Compound	Symmetry	System	Method	Remark	Result	measured
O2 Si1	P212121	substitutional platinum impurity at the silicon site (site 1 of 2), 12.5% Pt substitution	DD-PBE0	doubtful	calculated widest gap near the Fermi level 4.912 eV	undoped O2 Si1 (quartz, P3121): band gap = 9.0 eV (approximate)
Se2 Zr1	Pca21	-	DFT (PBEsol)	-	electron effective mass 1.25 electron masses	-
AgTlGeF6	P312	O substituting for F, 16.7% O	rMGGAC	-	calculated widest gap near the Fermi level 2.958 eV; calculated gap between filled and empty levels 1.029 eV	-
HfPdSb	Pnma	(010) surface, 6.5 Å film	MS-PBEl	doubtful: it includes the strain energy of another functional's geometry	surface energy 1.16 J/m²	-
H2 Ta1	Fm-3m	(111) surface, 5.2 Å slab	r2SCAN+SOC	-	density of states within about 0.2 eV of the Fermi level 0.516 states/eV per atom	-
Cs2 F6 Rb1 Ti1	I4/m	substitutional chlorine impurity at the fluorine site (6-fold site), on 1 of 18 sublattice sites	DFT (PBEsol)	-	substitution energy 2.03 eV	-
Mg3 Sc3 Y1	P63/m	-	PET-OMAD-S (machine-learned potential)	-	formation energy -0.01 eV per atom	-
In4TeS	C2/m	-	PBEsol+D3(BJ)	-	density of states within about 0.4 eV of the Fermi level 0.336 states/eV per atom	-
Mo4 Nb3 W4	-	(100)-oriented slab, film thickness ~14 Å, plane indexed on the ordered lattice	WC	-	calculated band gap 0.00 eV	-
As1 Sr1	Immm	(100) surface, 13.7 Å slab	DFT (PBEsol)	-	surface energy 0.67 J/m²	-
Au2Cu4MgZn	C222	-	HSE06 hybrid DFT	-	volume 14.4 Å³ per atom	-
InAl2NP2	I-4m2	Se substituting for N, 1 in 5	r2SCAN meta-GGA	-	lattice constant a 3.786 Å; lattice constant c 15.79 Å; mean distance from the doped site to its 4 nearest neighbours 2.582 Å; change in volume per atom 5.860 %	-
Al8 Cu2 Mo1 W1	P312	substitutional gallium impurity at the aluminum site (next to 6 Al, 3 Cu and 3 W), on 1 of 24 sublattice sites	DFT (PBEsol)	-	density of states within about 0.4 eV of the Fermi level 0.569 states/eV per atom	-
C1 Sn2 Y4	I4/mmm	(100) surface, 7.1 Å slab	r2SCAN meta-GGA	-	surface energy 1.23 J/m²	-
PbO2	Pnnm	F substituting for O, 1 in 16	HSE06 hybrid DFT	-	substitution energy -2.26 eV	-
Zr4C2N	Cmmm	-	r2SCAN meta-GGA	-	mean distance from C to its 6 nearest neighbours 2.338 Å	-
Hf2As	P31m	-	r2SCAN meta-GGA	-	lattice constant a 7.255 Å; lattice constant c 3.762 Å	-
Pd4 Sb3 Sn1 Sr2	P-4m2	neutral antimony-site vacancy (5-fold site), relative to the pure elements, supercell of 30 atoms	HSE06 hybrid DFT	doubtful: it includes the strain energy of another functional's geometry	formation energy 2.49 eV	-
Sb2 Si1 Zn1	I-42d	(110) surface, 8.5 Å slab	HSE06 hybrid DFT	-	calculated band gap 0.58 eV	-
Al1 Mg1 Rh2	P4/mmm	(110) surface, 8.5 Å slab	r2SCAN meta-GGA	-	mean distance to the nearest neighbour 2.559 Å; distance between the film's outermost nuclei 6.710 Å; shortest distance between two atoms 2.517 Å	-
Al3 Cr1 Ge2 La3	P-62m	(10-10) surface, 18.6 Å slab	HSE06 hybrid DFT	-	magnetic moment 0.40 μB per atom	-
Co1 Ge2 Hf2	P4/mbm	(100) surface, 12.4 Å slab	MACE-MPA-0 (machine-learned potential)	-	surface energy 1.83 J/m²	-
I1 Nb1 Se1	F-43m	(110) surface, 9.4 Å slab	DFT (PBEsol)	doubtful: the reference from which the result counts may be unsound	surface energy 0.84 J/m²	-
SmCo2Ge2	I4/mmm	(101) surface, 3.7 Å film	DFT (PBEsol)	-	density of states within about 0.2 eV of the Fermi level 2.716 states/eV per atom; spin polarisation near the Fermi level 57.55 %; largest spin moment on one atom 5.580 μB	-